Simulation summary

Task: estimate the HSE06 ΔSCF on r2SCAN geometries result for amorphous indium-gallium oxide (1:1 In:Ga) (free of defects) (remark: such values missed their lab check; a learned potential made the glass).
Answer: change in the mean binding-energy difference O 1s less Ga 2p (relative to crystalline β-Ga2O3, mean over 4 quenched samples) -0.28 eV, change in the mean binding-energy difference O 1s less Ga 2p (relative to crystalline β-Ga2O3, lowest of 4 quenched samples) -0.36 eV, change in the mean binding-energy difference O 1s less Ga 2p (relative to crystalline β-Ga2O3, highest of 4 quenched samples) -0.16 eV, run-to-run scatter (1σ, 4 melt-quench runs) of the change in average ΔE_B(O 1s − Ga 2p) 0.09 eV, change in the mean binding-energy difference O 1s less In 3d (relative to crystalline In2O3, mean over 4 quenched samples) 0.03 eV and change in the mean binding-energy difference O 1s less In 3d (relative to crystalline In2O3, lowest of 4 quenched samples) 0.00 eV

Task: estimate the ωB97M-V/C-PCM//B3LYP-D4 result for the breaking of the Ge-Si bond in a cluster model of SiGe, Ge(SiH₃)F₂-SiH₃, on reaction with F⁻ in the aqueous phase (3 extra explicit H2O, [etchant] = 1 M, associative pathway) (remark: this method missed its lab check; B3LYP-D4 and ωB97M-V disagree, so the saddle may be misplaced; ωB97M-V's barriers for Ge and SiGe are far above those from measured etch rates).
Answer: Δ‡G at 25 °C (greatest increase from the reactants or any preceding local minimum) 121.8 kJ/mol and base-10 logarithm of the per-bond Eyring rate in s⁻¹ at 25 °C and an etchant concentration of 1 mol L⁻¹ -8.5

Q: What does PBEsol give for an O interstitial defect (Oᵢ) in GaP (gallium phosphide) (in the energetically most favorable arrangement on its migration route) (remark: not checked against measurements)?
A: The lowest eigenvalue of the elastic dipole tensor in charge state 0 (positive for lattice expansion) is 2.4 eV, the second-largest principal component of the elastic dipole tensor for charge state 0 (positive if the defect expands the lattice) is 2.5 eV and the largest eigenvalue of the defect force-dipole tensor at charge 0 (positive when the defect expands the lattice) is 14.1 eV.

Task: estimate the PBEsol ΔSCF on r2SCAN+rVV10 geometries result for an N atom (in C6H18N3Si; bonded to 2 C and Si; N-C 1.42 to 1.46 Å, N-Si 1.81 Å) of reacted SiH(NMe2)3 (split into C6H18N3Si (on Ru) and H (on Ru)) on pristine RuAl(110) (coverage 1.00 × 10¹⁴ cm⁻²) (remark: its lab check passed, but had no case like this; other products may be lower).
Answer: N 1s binding energy (referenced to the Fermi level, calibrated to one measured line) 398.30 eV

Task: estimate the RPBE//rev-vdW-DF2 result for the reaction N2* → 2 N* on Ir(211) (remark: not checked against measurements).
Answer: reaction energy for separately adsorbed reactants and products -0.05 eV

Q: What does rev-vdW-DF2 give for a bilayer of WSSe (S-W-Se from the bottom) on MoSSe (S-Mo-Se from the bottom) in AbA BaB stacking (stacking sequence read from the bottom up, capital letters denote anions, lattice-matched by strain) (remark: not checked against measurements)?
A: The electrostatic potential difference (vacuum above minus vacuum below) is 1415.6 mV, the in-plane rigid-layer mode frequency is 18.2 1/cm and the interlayer breathing mode of rigid layers is 31.7 1/cm.

Q: What does r2SCAN+rVV10 on rev-vdW-DF2 geometries give for an ordered monolayer of the thiol C2H6S (R-SH → RS* + H*, R = ethyl, H* on a surface anion) on pristine (101) face of TiO₂ in the anatase structure (molecular coverage 3.45 nm⁻², 2 per periodic cell) (remark: not checked against measurements; protons moved, so the layer isn't quite the equation's product)?
A: The per-molecule reaction energy ΔE_r (from the uncoated surface and gaseous reactant, ΔE_r < 0 favorable) is -0.98 eV.

Q: What does r2SCAN+rVV10 give for the reaction [C8H17O3P]H* + RuO4 → [C8H17O3P]ORuO2(OH)* at a full inhibitor layer of octylphosphonic acid (bound by OctPO3H2 + OH* → PC8H18O3* + H2O; 4.1 per nm²), less one molecule per cell, on amorphous SiO₂ surface bearing 4.1 OH groups per nm² (in-plane cell area 1.45 nm²) (remark: not checked against measurements; an unconfirmed saddle; one patch of a glass that a learned potential made; the reference layer relaxed to a lower form; the slab has a lower form)?
A: The saddle-point energy relative to the isolated reactants is 0.73 eV and the barrier height measured from the adsorbed state is 1.33 eV.

Task: estimate the RPBE//rev-vdW-DF2 result for Rh(CO)₂ dissociation into Rh(CO) and CO on the Si-terminated (011) surface of MnP-type RhSi (lattice axes b < a < c).
Answer: reaction barrier measured from the adsorbed reactant 0.72 eV

Q: What does r2SCAN+rVV10 give for a shorted capacitor of polar (Pca21) HfO2 (001) between Al(111) electrodes (8 cation planes thick, fcc Al strained to fit the film, abrupt single-domain model, polarization counted from cubic fluorite, planes counted from the interface that the polarization points away from) (remark: not checked against measurements; the electrode is strained by up to 7.3%)?
A: The electronic density of states D(E_F) in cation layer 7 is 0.012 per eV per cation and the electronic density of states D(E_F) in cation layer 8 is 0.27 per eV per cation.

Task: estimate the r2SCAN+rVV10 result for the reaction [CH3O3S]* + MoCl5 → Cl* + [CH3O3S]MoCl4* at a full inhibitor layer of methanesulfonic acid (bound by MeSO3H → CH3SO3* + ½ H2; 5.9 per nm²), less one molecule per cell, on clean molybdenum (110) surface (in-plane cell area 1.54 nm²) (remark: not checked against measurements; the reference layer relaxed to a lower form; the top may be a constrained point on the way into the layer).
Answer: saddle-point energy relative to the isolated reactants -1.09 eV

Q: What does RPBE give for the Al vacancy on Al-terminated D022 Al3Ti(103) (ideal cut, lowest-energy termination) (remark: not checked against measurements; uses lower magnetic states in which it wasn't relaxed; this ideal face wouldn't be stable in equilibrium)?
A: The effective formation energy (stoichiometric bulk reference, 300 °C) is 0.03 eV.

Q: What does DD-PBE0 on HSE06 geometries give for an O self-interstitial (Oᵢ) in HfO₂ (hafnium oxide) (space group Pca2₁) (charge +1, spin 1/2, about C1 symmetry, nucleus: O with 1 O at 1.32 Å and 2 Hf at 2.14 to 2.19 Å, part of the defect and with the most spin) (remark: this charge is never the stable one; the electron may be partly the host's own; the sign means little, as η is near 1)?
A: The ¹⁷O NQCC is -12.9 MHz.

Q: What does LAK on r2SCAN geometries give for a Ga atom (bonded to 4 O; 3.26 Å from the defect) at an O vacancy holding one H (charge +1; as H on metal; the missing O was bonded to 1 In, 1 Ga and 2 Zn; nearest metals Ga at 1.9 Å, Zn at 2.4 Å, Zn at 2.5 Å, In at 2.8 Å and Ga at 3.3 Å) in a-InGaZnO₄ (cooling rate 270 K/ps) (remark: such values missed their lab check; a learned potential made the glass)?
A: The nuclear quadrupole coupling constant C_Q of ⁷¹Ga is -9.6 MHz.

Task: estimate the ωB97M-V/C-PCM//B3LYP-D4 result for the aqueous cleavage of the Si-H bond of Si(AsH2)(SiH3)(OH)-H (a cluster model of silicon with arsenic) by HF2⁻ (3 extra explicit H2O, [etchant] = 1 M, associative pathway) (remark: this method missed its lab check).
Answer: Δ‡G at 25 °C (greatest increase from the reactants or any preceding local minimum) 56.2 kJ/mol and base-10 logarithm of the per-bond Eyring rate in s⁻¹ at 25 °C and an etchant concentration of 1 mol L⁻¹ 2.9

Q: What does r2SCAN with HSE06 band edges give for a Ru interstitial defect (Ruᵢ) in tetragonal barium titanate (remark: the perfect host is probably unstable at 0 K; a lower state may be missing; less sure for a partly filled d or f shell; the host's gap is unsure)?
A: The ε(4+/3+) − E_v is 1.01 eV, the E_c − ε(4+/3+) is 2.30 eV, the ε(1+/0) − E_v is 2.86 eV and the E_c − ε(1+/0) is 0.45 eV.

Q: What does transition-state theory on ωB97M-V//r2SCAN+rVV10 give for SiCl4 adsorbed on amorphous Si₃N₄ with 4.3×10¹⁴ cm⁻² NH₂ and 4.3×10¹⁴ cm⁻² NH (in-plane cell area 1.16 nm², pressure of the gas 10 Pa) (remark: not checked against measurements; includes a surface proton's move; one patch of a glass that a learned potential made; the slab has a lower form)?
A: The log10 of the fractional coverage of physisorbed or chemisorbed intact molecules in equilibrium with the gas at 250 °C, not counting reactions is -3.1.

Task: estimate the transition-state theory on HSE06-D3(BJ)//r2SCAN+rVV10 result for the reaction O-H* + GaCl3 → O-GaCl2* + HCl on amorphous Al2O3 with 7.2 OH per nm² (1.11 nm² cell, gas at 10 Pa) (remark: r2SCAN+rVV10 missed its lab check on sticking probabilities; includes a surface proton's move; one patch of a glass that a learned potential made; other bonds change too; the saddle covers only part of the step; the slab has a lower form; with estimated vibrations).
Answer: Arrhenius activation energy E_a with the adsorbed state as initial state, T = 250 °C 1.34 eV and log k (base 10, k in s⁻¹) for the surface reaction from the adsorbed state at 250 °C -1.1

Q: What does scalar-relativistic r2SCAN give for an isolated pair of neutral Zr and Tc atoms (lowest electronic state found, relative to the separate atoms) (remark: not checked against measurements)?
A: The pair potential V(r) at r = 0.3 Å is 10332.4 eV, the pair potential V(r) at r = 0.35 Å is 7001.7 eV, the pair potential V(r) at r = 0.4 Å is 4984.0 eV, the pair potential V(r) at r = 0.45 Å is 3499.8 eV, the pair potential V(r) at r = 0.5 Å is 2511.0 eV and the pair potential V(r) at r = 0.6 Å is 1404.2 eV.

Q: What does HSE06 give for the H interstitial at the interface of coherently strained Si₀.₅Ge₀.₅ on Si(001) (1.4 Å into Si₀.₅Ge₀.₅ from interface 1, bonded to 1 Ge + 1 Si at charge +1 and to 1 Si at charge -1) (remark: one site in one model; a metastable level; its depth differs with its charge; this method missed its lab check)?
A: The energy of the +1/0 transition level relative to the valence-band edge of Si₀.₅Ge₀.₅ is 0.47 eV, the E_CBM(Si₀.₅Ge₀.₅) − ε(+1/0) is 0.26 eV, the +1/0 CTL with respect to the VBM of Si is 0.98 eV and the (+1/0) charge transition level below the CBM of Si is 0.14 eV.

Q: What does r2SCAN+rVV10//rev-vdW-DF2 give for HCOOH* → HCO* + OH* on CO-precovered Rh(111) (6.0 CO/nm²) (slab cell with a surface area of 1.01 nm²) (remark: the same calculation in rev-vdW-DF2 missed its lab check on clean surfaces' barriers; the barrier may be too high, as the path starts above the reactants' lowest state; any barrier to entering the layer is left out; the slab's lower magnetic state isn't used)?
A: The transition-state energy referenced to the vapor-phase reactant is -0.51 eV.

Q: What does PBEsol + Boltzmann transport with electron-phonon scattering give for TaH₂ (tantalum dihydride) (space group Fm-3m) (remark: the same calculation in r2SCAN missed its lab check on Hall coefficients for a constant mean free path)?
A: The ordinary low-field Hall coefficient R_H at 295 K (negative for electrons) is -2.15 ×10⁻¹⁰ m³/C and the Hall mobility limited by electron-phonon scattering at T = 295 K is 12 cm²/Vs.

Task: estimate the PBEsol ΔSCF on HSE06 geometries result for an O atom (bonded to 3 Al at 1.84 to 1.90 Å; 3.0 Å from the defect's centre; 5.3 Å into the amorphous Al2O3 from the interface at the Ga face (0001) of Al0.25Ga0.75N) at an O vacancy (charge 0; 4.8 Å into the amorphous Al2O3 from the interface at the Ga face (0001) of Al0.25Ga0.75N) in a stack of Al₂O₃/Al₀.₂₅Ga₀.₇₅N(0001) interface (remark: atoms' shifts narrowly missed their lab check; one small model of the interface; the glass has partly ordered; atoms move off their sites).
Answer: ΔE_B(O 1s) relative to the same atom in the defect-free system -0.33 eV, initial-state contribution to the O 1s core-level shift relative to the same atom without the defect -0.17 eV and final-state component of the O 1s CLS vs. the same atom in the defect-free cell -0.16 eV

Task: estimate the PBEsol on r2SCAN+rVV10 geometries result for perovskite-phase SrTiO₃ with Ba occupying 4 of the Sr sites in 8 formula units (one quasi-random cell, (001) film at +1% biaxial strain, space group Ama2, pseudocubic axes a ≤ b) (remark: not checked against measurements; for one orientation of the dopants).
Answer: a-axis Born effective charge averaged over the Ti atoms 6.21 e, average Born effective charge of Ti along the b axis 6.21 e, mean cc component of the Born effective charge tensor of Ti 7.06 e, a-axis Born effective charge averaged over the O atoms -2.97 e, average Born effective charge of O along the b axis -2.97 e and mean cc component of the Born effective charge tensor of O -3.24 e

Q: What does r2SCAN give for an O atom (bonded to 1 In, 1 Ga and 2 Zn; to 1 In, 1 Ga and 1 Zn without the defect; 3.47 Å from the defect) at an O vacancy holding two H (charge +2; as one H on metal and a hydroxyl; the missing O was bonded to 2 In and 2 Zn; nearest metals In at 2.0 Å, Zn at 2.5 Å, In at 2.8 Å, Zn at 3.1 Å and Zn at 3.5 Å) in amorphous oxide with a metal composition of In:Ga:Zn = 1:1:2 (remark: such values missed their lab check; a learned potential made the glass)?
A: The oxygen-17 quadrupolar coupling C_Q is -1.03 MHz and the quadrupolar asymmetry is 0.56.

Q: What does PBEsol on rescaled r2SCAN geometries give for an unsupported (11-20) film with a thickness of 1.78 nm, made of MoP (molybdenum phosphide) (space group P-6m2) (number of atomic layers: 11, T: 300 K, transport axis: [1-100]) (remark: not checked against measurements; functionals differ widely on its moments)?
A: The ballistic conductance per unit width G/W is 8.51 G₀/nm, the ballistic conductance per unit cross-sectional area is 0.373 ×10¹⁵ S/m², the conductance per unit cross section relative to bulk in the ballistic limit is 0.602 and the (σ/τ)/(σ/τ)_bulk at equal constant τ is 0.269.

Q: What does PBEsol give for polar orthorhombic (Pca21) ZrO2 with Ga on 3.12% of the cation sites and Nb on 3.12% of the cation sites (stress-free, one quasi-random Zr30GaNbO64 cell)?
A: The average clamped static dielectric constant is 27.3, the ε_11^S (static, a = long axis) is 22.9, the static dielectric constant along b at fixed strain is 29.9 and the ε_33^S (static, polar axis c) is 29.0.

Task: estimate the B2GP-PLYP-D3(BJ)//ωB97X-D3(BJ) result for SH⁻ formation from gaseous SnH₃(SH) by electron-induced ion-pair dissociation, leaving SnH₃⁺ (remark: not checked against measurements).
Answer: thermochemical onset at 0 K 8.47 eV

Q: What does PBE0-D3(BJ)//ωB97X-D3(BJ) give for the gas-phase dissociative electron attachment e⁻ + CH2(SiMe3)2 → CH2SiMe3⁻ + SiMe3 (parent molecule: bis(trimethylsilyl)methane) (remark: not checked against measurements)?
A: The thermochemical onset at 0 K is 3.07 eV.

Q: What does PBEsol give for Al6 cluster adsorbed on the bare (100) surface of distorted cubic TaN (lowest-energy structure found, unreacted with the surface) (remark: the same calculation in r2SCAN+rVV10 missed its lab check; a larger cell may hold a lower, longer shape; a soft, vacancy-free slab, unlike the real crystal)?
A: The binding energy per atom relative to isolated adatoms (positive = bound) is 0.27 eV, the binding energy of one atom to the rest of the adsorbed cluster, relative to an isolated adatom (positive if bound) is 0.33 eV, the excess energy per atom relative to the bulk metal is 0.18 eV, the average binding energy per atom of the supported cluster, free-atom reference (positive = bound) is 3.63 eV, the energy required to break up into separate 4- and 2-atom clusters on the surface is 0.14 eV and the energy required to break up into separate 3- and 3-atom clusters on the surface is 0.11 eV.

Task: estimate the r2SCAN+rVV10 result for a freestanding Hf₀.₅Zr₀.₅O₂ membrane with (110) faces and 6 cation layers, derived from the tetragonal P42/nmc polymorph (indexed with a = 3.6 Å, b = 3.6 Å, c = 5.2 Å, Hf and Zr on alternating planes, each surface with 1 NH in place of O per 26 Å²) (remark: not checked against measurements; it may have no barrier to the lower form; only metastable).
Answer: surface stress component parallel to the 5.06 Å lattice vector (positive = tensile) 2.66 N/m, surface stress f_⊥ (perpendicular to the 5.06 Å cell edge, positive for tension) 4.25 N/m and abs. shear surface stress (along the 5.06 Å cell axis) 0.01 N/m

Q: What does r2SCAN give for a free-standing 0.84 nm thick (001) film of NiSi (space group Pnma) (12 atomic layers, both faces Si-terminated and cut 0.59 Å above the next Ni layer, with 5.9 Cl atoms/nm² adsorbed in an ordered layer on the top face, 300 K, current along [010]) (remark: not checked against measurements)?
A: The ballistic conductance per width G/W at -0.2 eV relative to the Fermi level is 6.17 G₀/nm, the ballistic conductance per width G/W at -0.1 eV relative to the Fermi level is 5.82 G₀/nm, the ballistic conductance per width G/W at +0.1 eV relative to the Fermi level is 6.69 G₀/nm and the ballistic conductance per width G/W at +0.2 eV relative to the Fermi level is 6.34 G₀/nm.